Simulation summary

A surface O atom (bonded to Si, and to Nb of the adsorbate; 0.1 Å below the adsorbate-free surface's top heavy atom) beside reacted Nb(NtBu)(NEt2)3 (turned into C16H41N4Nb (with H2 from the slab, on O)) on (101) surface of α-cristobalite SiO2 with a single-silanol density of 4.9 nm⁻² (adsorbate coverage of 0.61 per nm²) was studied in r2SCAN ΔSCF on r2SCAN+rVV10 geometries (remark: its lab check passed, but had no case like this; other products may be lower), where its E_B(O 1s) (adsorbate-free surface E_vac = 0, calibrated to one experimental line) equals 536.43 eV, its O 1s CLS relative to the substrate component equals -1.54 eV, its O 1s CLS in the initial-state approximation, relative to the substrate peak equals -0.52 eV and its O 1s XPS shift due to final-state effects, measured from the substrate's own peak equals -1.02 eV.
Within PBEsol ΔSCF on r2SCAN+rVV10 geometries, an O atom (in H2O, which has no bond to the surface; bonded to 2 H; accepting an H bond from N, donating an H bond to N) of reacted H2O2 (split into H2O (with no bond to the surface) and O (on Si)) on Si(100)-(2×1) with every dimer capped by one NH2 and one H, the NH2 groups aligned on one side of the row (adsorbate coverage of 0.85 per nm²) (remark: other products may be lower) is found to have an E_B(O 1s) (adsorbate-free surface E_vac = 0, calibrated to one experimental line) of 536.45 eV.
A surface O atom (bonded to H and Hf, and to Al of the adsorbate; donating an H bond to O; 0.1 Å below the adsorbate-free surface's top heavy atom) beside intact adsorbed AlMe3 on amorphous HfO2 with 6.7 OH per nm² (coverage 0.84 per nm²) was studied in HSE06 ΔSCF on r2SCAN+rVV10 geometries (remark: its lab check passed, but had no case like this; one small patch, and a learned potential made the glass; a bond of the surface opens), where its E_B(O 1s) (adsorbate-free surface E_vac = 0, calibrated to one experimental line) equals 535.88 eV and its O 1s CLS relative to the substrate component equals 1.53 eV.
Within PBEsol ΔSCF on r2SCAN+rVV10 geometries, a surface O atom (bonded to 3 Al, and to Zr of the adsorbate; 1.8 Å below the adsorbate-free surface's top heavy atom) beside intact adsorbed ZrCl4 on amorphous Al2O3 with 7.2 OH groups/nm² (adsorbate coverage of 0.90 per nm²) (remark: its lab check passed, but had no case like this; one small patch, and a learned potential made the glass; the surface is metastable, as it has a lower form; a bond of the surface opens) is found to have an E_B(O 1s) (adsorbate-free surface E_vac = 0, calibrated to one experimental line) of 535.99 eV and an O 1s CLS relative to the substrate component of -0.06 eV.